crystal  symmetry  case  method  remark  result
bare RuAl(110)  -  surface Al atom (bonded to 6 Ru and 4 Al, and to Ga of the adsorbate; 0.1 Å below the adsorbate-free surface's top heavy atom) beside intact adsorbed GaEt3, coverage 1.00 per nm²  RPBE ΔSCF on r²SCAN+rVV10 geometries  its lab check passed, but had no case like this; partly dissociated, with a bond stretched by over 18%; at best metastable, as a reacted form is lower  Al 2p3/2 CLS relative to the substrate component 0.18 eV
gas-phase reaction AlHI2 → AlHI + I  -  -  a collision-limit estimate on PBE0-D3(BJ)  not checked against measurements  upper-bound log10 k(p→∞) at 200 °C, with k in s⁻¹ -19.6; upper-bound log10 k(p→∞) at 300 °C, with k in s⁻¹ -13.3; upper-bound log10 k(p→∞) at 400 °C, with k in s⁻¹ -8.9
isolated system of one neutral copper atom and one neutral molybdenum atom  -  energetically most favorable electronic state identified  scalar-relativistic r²SCAN  -  energy of the highest occupied orbital at an internuclear distance of 0.7 Å -3.81 eV; energy of the highest occupied orbital at an internuclear distance of 0.8 Å -3.91 eV; energy of the highest occupied orbital at an internuclear distance of 0.9 Å -4.16 eV; energy of the highest occupied orbital at an internuclear distance of 1 Å -4.27 eV; energy of the highest occupied orbital at an internuclear distance of 1.1 Å -4.17 eV; energy of the highest occupied orbital at an internuclear distance of 1.2 Å -3.91 eV
C  No. 227  substitutional F dopant (F$_\text{C}$), charge -2, spin 1/2, about Cs symmetry, nucleus: C with 3 C at 1.45 to 1.46 Å, 2.95 Å from the atom with the most spin, mean of 2 alike  PBEsol on HSE06 geometries  -  carbon-13 contact hyperfine coupling 27.5 MHz; dipolar ¹³C hyperfine coupling constant T (A∥ = a$_{iso}$ + 2T) 15.3 MHz; net unpaired spin inside the atomic Voronoi polyhedron 0.129 electrons
IrI₃⁻ + I dissociation channel of isolated IrI₄⁻  -  -  ωB97M-V//ωB97X-D3(BJ)  not checked against measurements; a ground state's spin is unsure  dissociation energy at 0 K 2.03 eV
underdense amorphous InGaZnO$_4$ of density 5.53 g/cm³  -  Ga atom (neighbours O at 1.83, 1.93, 2.10 and 2.13 Å; H at 1.63 Å; nearest metal Zn at 2.79 Å; 1.63 Å from the defect) at an O vacancy holding two H (charge 0; as two H on metals; the missing O was bonded to 2 In, 1 Ga and 1 Zn; nearest metals Ga at 1.7 Å, Zn at 2.1 Å, In at 2.5 Å, In at 2.8 Å and Ga at 2.9 Å)  HSE06 ΔSCF on r²SCAN geometries  not checked against measurements; a learned potential made the glass  Ga 2p binding energy relative to the average for gallium in the defect-free film -0.20 eV
interstitial carbon just below the tungsten (110) surface  -  C in its lowest-energy position at 2.15–4.3 Å depth, 1.8 atoms nm⁻²  rev-vdW-DF2  this method missed its lab check on pure metals  ΔE$_{abs}$ of C vs. gas-phase CH$_4$ − 2 H$_2$ (negative = exothermic) 2.84 eV; energy referenced to carbon adsorbed on the surface 1.98 eV
rutile TiO$_2$ supercell (8 formula units) with 1 Ga and 1 Ta substituting for Ti atoms  -  lowest-energy config. found, zero-stress cell, s.g. Cm, ideal-rutile axes a ≤ b, monodomain, const. strain, 0 K  GGA-PBEsol  the same calculation in r2SCAN+rVV10 missed its lab check; the cell is polar, so this may be a frozen ferroelectric's response; undoped rutile TiO2 comes out much too soft  average total (electronic + ionic) dielectric constant 155; total (electronic + ionic) dielectric constant along a 171; static relative permittivity along the b axis 171; c-axis static κ 122
CH$_2$C(CH$_2$)CH$_2$O* → CH$_2$C(CH)CH$_2$O* + H* on Ru(10$\bar{1}$5)  -  -  harmonic transition-state theory on optB88-vdW//rev-vdW-DF2  the same calculation in rev-vdW-DF2 missed its lab check on barriers  log10 of the forward rate constant in s⁻¹ at 200 °C 6.4; log10 of the forward rate constant in s⁻¹ at 300 °C 7.5; log10 of the forward rate constant in s⁻¹ at 400 °C 8.4; log10(k$_{rev}$/s⁻¹) at 300 °C, per site at unit coverages 6.7
gas-phase reaction IrCl3 + H2 → IrHCl2 + HCl  -  -  PBE0-D3(BJ)//ωB97M-V  not checked against measurements; oxidative addition wasn't searched  enthalpy of activation, ΔH‡, at T = 298 K for a single step, with separated reactants as the zero of enthalpy 22.0 kJ mol⁻¹
gas-phase reaction GaMe2(SiMe3) → GaMe2 + SiMe3  -  -  a collision-limit estimate on r²SCAN-D4//PBE0-D3(BJ)  not checked against measurements  upper-bound log10 k(p→∞) at 200 °C, with k in s⁻¹ -11.3; upper-bound log10 k(p→∞) at 300 °C, with k in s⁻¹ -6.2; upper-bound log10 k(p→∞) at 400 °C, with k in s⁻¹ -2.6
dissociation of gas-phase SiHFBr⁺ into SiHBr⁺ and F  -  -  ωB97M-V//ωB97X-D3(BJ)  not checked against measurements  dissociation energy at 0 K 6.14 eV